First-principles data

formula  space group  case  functional  remark  result
AgGaS<sub>2</sub>  P3m1, no. 156  -  GLLB-SC  -  harmonic mean of the directional hole effective masses 0.593 m₀
monoclinic ZrO<sub>2</sub>  -  +4.5% shear strain between [100] and [010]  DFT-r2SCAN  doubtful  harmonic mean of the directional hole effective masses 2.711 m₀
Cs<sub>2</sub>VF<sub>2</sub>I<sub>4</sub>  I4/mmm, no. 139  -  DFT-r2SCAN  -  harmonic mean of the directional hole effective masses 0.938 m₀; largest atomic spin magnetic moment 1.000 Bohr magnetons
CaIn<sub>2</sub>BaCl<sub>6</sub>  R3, no. 146  on the lattice of CaIn2PbCl6  DFT-PBEsol  doubtful: two programs disagree under PBEsol  harmonic mean of the directional hole effective masses 3.222 m₀